{"formula": "low-density amorphous structure of InGaZnO4 at 4.75 grams per cubic centimetre", "case": "O atom (bonded to 2 In and 1 Zn; 3.41 Å from the defect) at an O vacancy (charge +2; the missing O was bonded to 2 In and 1 Ga; nearest metals In at 2.2 Å, Ga at 2.3 Å, Zn at 2.8 Å and In at 3.3 Å)", "xc": "LAK on r2SCAN geometries", "remark": "such values missed their lab check; a learned potential made the glass; includes a lasting rearrangement of the glass", "nuclear quadrupole coupling constant C_Q of ¹⁷O [MHz]": 3.94}
{"formula": "single Cu adatom on Mo(110) with Ge in a quarter of its top layer", "xc": "transition-state theory on PBEsol with r2SCAN+rVV10's prefactor", "remark": "not checked against measurements; the added element's arrangement is assumed; the prefactor is assumed, and may be tenfold off", "exchange frequency per pathway with a surface atom at 25 °C [s⁻¹]": 0.41, "exchange frequency per pathway with a surface atom at 100 °C [s⁻¹]": 140, "exchange frequency per pathway with a surface atom at 250 °C [s⁻¹]": 110000, "exchange frequency per pathway with a surface atom at 400 °C [s⁻¹]": 4.2e+06}
{"formula": "gaseous BaBr", "case": "name: barium monobromide", "xc": "ωB97M-V//ωB97X-D3(BJ)", "remark": "not checked against measurements", "vertical ionization energy [eV]": 4.88, "adiabatic ionisation energy [eV]": 4.90, "EA (vertical) [eV]": 0.98, "EA_adiab [eV]": 1.06, "vertical electron detachment energy of the anion [eV]": 1.03}
{"formula": "bare Ir(111) slab", "case": "C atom (in C14H17Ru; bonded to C and Ru, and to 3 Ir of the surface) of reacted Ru(EtCp)2 (split into C14H17Ru (on Ir) and H (on Ir)), at a coverage of 0.98/nm²", "xc": "r2SCAN ΔSCF on r2SCAN+rVV10 geometries", "remark": "its lab check passed, but had no case like this; other products may be lower", "C 1s binding energy (referenced to the Fermi level, calibrated to one measured line) [eV]": 284.17}
{"formula": "gaseous Mn(OH)", "case": "name: hydroxomanganese", "xc": "ωB97M-V//ωB97X-D3(BJ)", "manganese 4s content of the orbital vacated by vertical electron removal [%]": 75, "oxygen 2p content of the orbital vacated by vertical electron removal [%]": 6, "fraction of the orbital vacated by vertical ionization not spanned by the occupied free-atom shells [%]": 14, "root-mean-square orbital radius r_rms of the electron removed by vertical ionization [Å]": 1.7}
{"formula": "hcp Ru (10-11)[1-210] symmetric tilt grain boundary containing P", "case": "solute concentration at the boundary of 1 atom/0.66 nm²", "xc": "PBEsol", "remark": "only its sign in r2SCAN was checked against measurements", "Δ(2γ_int) per solute atom in the Rice-Wang model, solute at its most stable site on either fracture surface (negative = embrittling) [eV]": -2.02}
{"formula": "β-Si3N4(0001) termination carrying 6.0 NH2 + 6.0 NH per nm²", "case": "Cl atom (in Cl3Hf; bonded to Hf; accepting an H bond from N; one of 2 alike) of the adsorbed product of the step N-H* + HfCl4 → N-HfCl3* + HCl, at a coverage of 0.67/nm²", "xc": "r2SCAN ΔSCF on r2SCAN+rVV10 geometries", "remark": "its lab check passed, but had no case like this; the product may have lower forms", "Cl 2p3/2 BE (vs. E_vac of the adsorbate-free surface, one-point calibration to experiment) [eV]": 201.58}
{"formula": "diamond cubic Si", "sg": "Fd-3m", "case": "interstitial C, charge +1, spin 1/2, about C2v symmetry, nucleus: Si with 4 Si at 2.29 to 2.36 Å, 3.39 Å from the atom with the most spin, mean of 2 alike", "xc": "r2SCAN on HSE06 geometries", "spin-up minus spin-down electron count in the atom's Voronoi cell [electrons]": 0.040}
{"formula": "amorphous indium gallium zinc oxide with an atomic ratio of In:Ga:Zn = 3:1:1", "case": "Zn atom (bonded to 4 O; 2.50 Å from the defect) at an O vacancy holding two H (charge 0; as two H on metals; the missing O was bonded to 3 In and 1 Ga; nearest metals Ga at 1.8 Å, In at 2.3 Å, In at 2.7 Å, In at 2.7 Å and In at 3.4 Å)", "xc": "r2SCAN", "remark": "such values missed their lab check; a learned potential made the glass", "C_Q(⁶⁷Zn) [MHz]": -27.0, "asymmetry parameter η of the electric field gradient tensor": 0.41}
{"formula": "180° DW on (100) in o-ZrO2 (Pca21)", "case": "with the tetragonal pattern reversed and the polar layers in register, strained across the polar axis by -3% along a and 0% along b", "xc": "PBEsol", "remark": "not checked against measurements", "areal energy density of the domain wall [mJ/m²]": 168.7, "domain-wall migration barrier for a one-step move of the whole wall, oxygen crossing the cation plane [mJ/m²]": 38.3, "polarisation change across the domain wall, with oxygen crossing the cation plane [μC cm⁻²]": 132.2}
{"formula": "neutral Cl atom interacting with a neutral Ir atom in vacuum", "case": "lowest state identified, atoms colliding head-on, vs. initial relative kinetic energy", "xc": "scalar-relativistic ωB97M-V", "remark": "not checked against measurements; lacks spin-orbit coupling, which matters here", "minimum internuclear distance at a collision energy of 1 eV [Å]": 1.681, "minimum internuclear distance at a collision energy of 3 eV [Å]": 1.619, "minimum internuclear distance at a collision energy of 10 eV [Å]": 1.483, "minimum internuclear distance at a collision energy of 30 eV [Å]": 1.296, "minimum internuclear distance at a collision energy of 100 eV [Å]": 1.055}
{"formula": "hexagonal AlN", "sg": "#186", "case": "wurtzite, equibiaxial tensile strain in the (0001) plane, out-of-plane stress relaxed", "xc": "r2SCAN", "E_strain at 7.5% biaxial strain [meV/atom]": 145.3, "E_strain at 7.8% biaxial strain [meV/atom]": 153.5, "E_strain at 8% biaxial strain [meV/atom]": 119.8}
{"formula": "neutral Re atom interacting with a neutral Au atom in vacuum", "case": "lowest state identified, atoms colliding head-on, vs. initial relative kinetic energy", "xc": "scalar-relativistic CCSD(T)", "remark": "not checked against measurements; lacks spin-orbit coupling, which matters here", "minimum internuclear distance at a collision energy of 1 eV [Å]": 2.062, "minimum internuclear distance at a collision energy of 30 eV [Å]": 1.523, "minimum internuclear distance at a collision energy of 100 eV [Å]": 1.251, "minimum internuclear distance at a collision energy of 300 eV [Å]": 1.015}
{"formula": "[Ce(H2O)8]³⁺(aq) + HO2⁻(aq) ⇌ [Ce(HO2)(H2O)6]²⁺(aq) + 2 H2O", "case": "ligand, in any protonation state: peroxide", "xc": "r2SCAN-D4/SMD//B3LYP-D4 with 12 explicit outer waters", "remark": "the same calculation in ωB97M-V/SMD missed its lab check; the method's mean absolute error on like measurements is 1.9 log units; Ce's f orbital was held fixed, which can move it by several kJ/mol", "log₁₀ K_bind (25 °C)": 5.8}
{"formula": "In and Y co-doped wurtzite AlN (12.5% and 12.5% of cation sites, respectively)", "case": "cell and ions relaxed to zero stress, single Al36In6Y6N48 SQS cell", "xc": "r2SCAN+rVV10", "remark": "this method missed its lab check", "electromechanical coupling coefficient k_t² [%]": 9.0}
{"formula": "O-vacancy defect near the interface of an amorphous SiO2 film on amorphous InGaZnO4", "case": "6.4 Å from interface 1 in a-InGaZnO4, coordinated by 1 Ga, 1 In and 1 Zn", "xc": "HSE06", "remark": "one site in one model; a metastable level; the glass itself may hold the carrier; this method missed its lab check; includes rebonding", "vertical CTL (+1 → 0) referenced to the VBM of a-InGaZnO4 [eV]": 3.17, "lattice relaxation energy following the vertical +1 → 0 transition [eV]": 0.99, "vertical CTL (0 → +1) referenced to the VBM of a-InGaZnO4 [eV]": 0.82, "lattice relaxation energy following the vertical 0 → +1 transition [eV]": 1.36, "configuration-coordinate difference ΔQ between the +1 and 0 charge states [amu^½ Å]": 7.6}
{"formula": "theta-Al2O3", "case": "vacancy-mediated gallium diffusion on the aluminum sublattice, path: the lowest for long-range travel along one line, charge -3", "xc": "PBEsol", "remark": "not checked against measurements", "migration barrier [eV]": 2.48}
{"formula": "sandwich of non-crystalline HfO2 between TiN(001) slabs (oxygen content raised by 5.2 atoms per nm²)", "case": "N atom (bonded to 1 C at 1.37 Å, 2 Ti at 2.00 to 2.14 Å and 1 Hf at 2.44 Å; bonded to the added C; 1.2 Å outside the electrode's outer plane) at C on O's site (in the electrode's outer plane) in a stack", "xc": "r2SCAN", "remark": "one small model of the interface; the stack has a lower, rebuilt form; includes a wider rearrangement of the stack; atoms move off their sites", "Bader partial charge q of nitrogen (ground state) [e]": -1.31}
{"formula": "the reaction CoCl2* + Si(CH3)3* → CoCl* + SiCl(CH3)3* on Co(0001)", "xc": "r2SCAN+rVV10//rev-vdW-DF2", "remark": "this method puts whole depositions too far uphill", "Δ_rE for separately adsorbed species [eV]": 0.84}
{"formula": "cubic CoSi2", "sg": "#225", "case": "C1 (fluorite) structure, fully relaxed tensile deformation in the [221] direction", "xc": "RPBE", "remark": "the same calculation in r2SCAN missed its lab check; the structure may change to another form before the highest stress; the functionals may not fail in the same way", "tensile σ_ideal (first true-stress peak) [GPa]": 27.5}
{"formula": "the aqueous conversion of [Cu(CHN4)(H2O)4]⁺ (square pyramidal, doublet, ligand bound by 1 ring N) to [Cu(CHN4)(H2O)3]⁺ (square planar, doublet, ligand bound by 1 ring N)", "case": "balanced by liquid water; ligand, in any protonation state: tetrazolate", "xc": "LC-ωPBE-D3(BJ)/SMD//B3LYP-D4 with no outer waters", "remark": "not checked against measurements", "standard-state Gibbs free energy change (25 °C) [kJ/mol]": 10.2}
{"formula": "gas-phase dissociation TiCpBr⁺ → TiBr + Cp⁺", "xc": "ωB97M-V//ωB97X-D3(BJ)", "remark": "not checked against measurements; unsure, as CCSD(T) disagrees", "0 K dissociation energy [eV]": 6.08}
{"formula": "ferroelectric orthorhombic (Pca2_1) ZrO2 with 1.56% uncompensated oxygen vacancies (per O site)", "case": "σ = 0, Zr32O63 supercell", "xc": "PBEsol", "remark": "not checked against measurements", "K_VRH [GPa]": 204, "isotropic aggregate shear modulus, (G_V + G_R)/2 [GPa]": 102}
{"formula": "F in place of one Pd atom 3.9 Å below the Pd(100) surface", "xc": "RPBE on rescaled rev-vdW-DF2 geometries", "remark": "the same calculation in rev-vdW-DF2 missed its lab check on pure metals", "substitution energy of F for Pd (F referenced to gas-phase HF minus ½ H2, Pd to solid Pd) [eV]": 2.83}
{"formula": "wurtzite CdS", "case": "substitutional carbon impurity at the sulfur site", "xc": "HSE06", "remark": "a charge may not be stable", "(1−/2−) double acceptor level above the valence band [eV]": 2.01, "(1−/2−) double acceptor level below the conduction band [eV]": 0.21}
{"formula": "CoCp2 adsorbed on hydroxylated rutile SnO2(110), with 4.7 terminal OH and 4.7 bridging OH per nm²", "case": "molecular adsorption, coverage 0.78 nm⁻²", "xc": "r2SCAN+rVV10", "remark": "a self-trapped state could be lower; the gap nearly closes, so it's sensitive to the cell and method", "minimum nonbonded H(ads)···O(surf) distance [Å]": 2.34, "largest-magnitude change in Co-C bond length on adsorption (signed) [Å]": -0.107, "largest change in C–C bond distance upon adsorption [Å]": 0.019}
{"formula": "conversion of SiF(OSiH3)3 and NH2OH to SiF(ONH2)(OSiH3)2 and SiH3(OH) in an aqueous medium", "case": "undissociated species, c = 1 mol/L, pure H2O as implicit solvent only", "xc": "LC-ωPBE-D3(BJ)/SMD//B3LYP-D4", "remark": "checked against only a few measurements", "G(products) − G(reactants) at 25 °C [kJ/mol]": 24.5}
{"formula": "In-Zn-O in the amorphous phase (In:Zn at. ratio 1:2)", "case": "O atom (neighbours Zn at 1.94 Å (which has 4 O), Zn at 1.94 Å (4 O), Zn at 1.99 Å (4 O), In at 2.35 Å (6 O); 2.37 Å from the defect) with the most spin in its sphere at interstitial H (charge 0; as H on metal; nearest metals Zn at 1.8 Å, Zn at 2.0 Å, In at 2.2 Å, Zn at 3.1 Å and Zn at 3.1 Å)", "xc": "r2SCAN", "remark": "a learned potential made the glass; the structure isn't a minimum in HSE06; this form is never the stable one in HSE06", "¹⁷O isotropic hfcc [MHz]": -36.0, "¹⁷O hyperfine tensor eigenvalue closest to zero [MHz]": -3.0, "¹⁷O HFC tensor principal value of intermediate magnitude [MHz]": -3.0, "¹⁷O hyperfine tensor eigenvalue of greatest magnitude [MHz]": -101}
{"formula": "HF/m-HfO2(-111) at a coverage of 10.7 HF per nm², starting from the clean surface", "case": "surface unit cell of 1.31 nm²", "xc": "r2SCAN+rVV10", "remark": "a rebuilt layer, which a real surface needn't reach; from a provisional projection", "average O-Hf back-bond ICOHP before surface modification (bonds that stay intact, surface O that receives 1 added H) [eV]": -5.29, "avg. ICOHP (O–Hf back bonds, intact), after modification, surface O bound to 1 added H [eV]": -4.07}
{"formula": "a-SiO2 with a surface OH coverage of 4.1 per nm²", "case": "reaction O-[C4H12NSi]* + MoCp2H2 → O-MoH(C5H5)2* + [C4H12NSi]H (MoCp2H2 = bis(cyclopentadienyl)dihydridomolybdenum) at a full inhibitor layer of bis(dimethylamino)dimethylsilane (bound by SiMe2(NMe2)2 + H* → SiC4H12N* + C2H7N; 2.1 per nm²), less one molecule per cell,, 1.45 nm² surface unit cell", "xc": "ωB97M-V//r2SCAN+rVV10", "remark": "not checked against measurements; one patch of a glass that a learned potential made; the reference layer relaxed to a lower form; the slab has a lower form", "E(adsorbed products) − E(separated reactants) [eV]": 0.69, "reaction energy from the separated reactants to the separated products [eV]": 1.37}
{"formula": "gaseous Zn(OH)(hfac)", "case": "name: (hexafluoroacetylacetonato)(hydroxo)zinc", "xc": "binary-encounter-Bethe (BEB) theory on Hartree-Fock orbitals with an ωB97M-V threshold", "remark": "not checked against measurements", "Maxwellian electron-impact ionization rate coefficient at T_e = 2 eV [m³/s]": 1.3e-16, "Maxwellian electron-impact ionization rate coefficient at T_e = 3 eV [m³/s]": 1.3e-15, "Maxwellian electron-impact ionization rate coefficient at T_e = 5 eV [m³/s]": 1.1e-14, "Maxwellian electron-impact ionization rate coefficient at T_e = 10 eV [m³/s]": 7.6e-14}
{"formula": "an α-In2Se3-type monolayer of Ga2Se3", "case": "relaxed from a polar start, fourfold metal below and sixfold above", "xc": "HSE06 on r2SCAN+rVV10 geometries", "remark": "not checked against measurements", "E_VBM − E_vac(top) at 0.32 of the way from Γ to M [eV]": -6.625, "Γ-point CB edge position vs. top vacuum level [eV]": -4.763}